| Crystal | Symmetry | Case | Method | Remark | Result |
|---|---|---|---|---|---|
| ordered Hf<sub>0.75</sub>Zr<sub>0.25</sub>P | P3m1 | - | PET-OMAD-S (machine-learned potential) | - | C<sub>44</sub> 135.7 GPa; Poisson's ratio (Voigt–Reuss–Hill average) 0.279; v<sub>L</sub> (polycrystal) 5.293 km s⁻¹; polycrystalline transverse sound velocity 2.929 km s⁻¹; θ<sub>D</sub> from elastic constants 372.8 K |
| Zr<sub>4</sub>PdPtNi<sub>2</sub>Si<sub>4</sub> | Pm | - | TPSS | doubtful: it includes the strain energy of another functional's geometry | formation energy per atom -0.80 eV/atom |
| Hg<sub>6</sub>TeS<sub>5</sub> | P31m | - | DFT (PBEsol) | - | mass per unit volume 7.675 g/cm^3; mean nearest-neighbour distance 2.571 Å; unit-cell parameter a 7.336 Å; unit-cell parameter c 6.924 Å; Hg-site bond length averaged over the 4 nearest neighbours 2.598 Å |
| Cu<sub>2</sub>CrGaO<sub>4</sub> | P-3m1 | parallel spin configuration | BLYP | - | magnetization M 0.38 μB/atom |
| Nb2RuCo3 | R-3m | - | DFT (PBEsol) | - | mean density of states in a window of roughly ±0.2 eV centred on E<sub>F</sub> 1.498 states/eV per atom |
| SbCl<sub>5</sub> | P6<sub>3</sub>/mmc | under an applied pressure of 0.5 GPa | HSE06+D3 | - | CBM effective mass 0.46 m0 |
| ordered Cd<sub>0.2</sub>Mg<sub>0.8</sub>S<sub>0.6</sub>Te<sub>0.4</sub> | Imm2 | - | r2SCANh | - | computed minimum direct energy gap 2.623 eV |
| NbW<sub>2</sub>S<sub>3</sub>Te<sub>3</sub> | Cm | (100) plane strained biaxially by -1.2% | r2SCAN+D3(BJ) | - | mean density of states in a window of roughly ±0.2 eV centred on E<sub>F</sub> 0.396 states/eV per atom; elastic strain energy 2.219 meV atom⁻¹; average in-plane normal stress (+ tensile, − compressive) -1.285 GPa |